We ran HSE06 ΔSCF on r²SCAN+rVV10 geometries on a C atom (bonded to H and 2 C; 2.4 Å above the adsorbate-free surface's top heavy atom; one of 2 alike) of intact adsorbed pyridine on hydroxyl-terminated alpha-Al2O3(1-102) with 4.1 terminal and 4.1 bridging OH groups per square nanometer (areal coverage of 0.82 per square nanometer) (remark: not checked against measurements) and found that its core-level C 1s binding-energy shift (relative to C bonded to H and 2 C in gaseous pyridine, the lower in binding energy of 2 such) is -0.57 eV.
When a C atom (bonded to O and Mo; one of 5 alike) of intact adsorbed Mo(CO)6 on bare (001) surface of monoclinic HfO2 (areal coverage of 0.95 per square nanometer) is calculated with PBEsol ΔSCF on r²SCAN+rVV10 geometries (remark: not checked against measurements; the surface is metastable, as it has a lower form; a bond of the surface opens), the core-level C 1s binding-energy shift (relative to C bonded to O and Mo in gaseous hexacarbonylmolybdenum) is -1.35 eV.
When a C atom (in C8H23OSb2Si2; bonded to 3 H and Si; one of 6 alike) of the adsorbed product of the step O-Sb(OEt)2* + Sb(SiMe3)3 → O-Sb(OEt)(Sb(SiMe3)2)* + SiMe3(OEt) (earlier: Sb(OEt)3 binds at O-H and loses OEt as EtOH) on SiO2(101) (α-cristobalite, single SiOH: 4.9 nm⁻²) (areal coverage of 0.61 per square nanometer) is calculated with r²SCAN ΔSCF on r²SCAN+rVV10 geometries (remark: not checked against measurements; the product may have lower forms; less sure, as electrons probably drifted into a level that the hole pulls down), the core-level C 1s binding-energy shift (relative to C bonded to 3 H and Si in gaseous Sb(SiMe3)3) is 0.30 eV and the final-state (screening) part of the C 1s shift (relative to C bonded to 3 H and Si in gaseous Sb(SiMe3)3) is -0.44 eV.
We ran r²SCAN ΔSCF on r²SCAN+rVV10 geometries on a C atom (in a molecule with no bond to the surface; bonded to 3 H and N; one of 4 alike) of intact adsorbed Zr(NEtMe)4 on β-Si3N4(0001) surface with 6.0 NH2 and 6.0 NH groups per nm² (areal coverage of 0.67 per square nanometer) (remark: not checked against measurements) and found that its core-level C 1s binding-energy shift (relative to C bonded to 3 H and N in gaseous Zr(NEtMe)4, a mean over 4 such atoms) is -1.11 eV, its initial-state part of the C 1s shift (relative to C bonded to 3 H and N in gaseous Zr(NEtMe)4, a mean over 4 such atoms) is -0.25 eV and its final-state (screening) part of the C 1s shift (relative to C bonded to 3 H and N in gaseous Zr(NEtMe)4, a mean over 4 such atoms) is -0.86 eV.
When a C atom (bonded to 3 H and C; one of 3 alike) of intact adsorbed tBuOH on uncovered (0001) face of ruthenium (areal coverage of 0.99 per square nanometer) is calculated with PBEsol ΔSCF on r²SCAN+rVV10 geometries (remark: not checked against measurements), the core-level C 1s binding-energy shift (relative to C bonded to 3 H and C in gaseous tBuOH, after adding the adsorbate-free surface's work function) is -0.86 eV.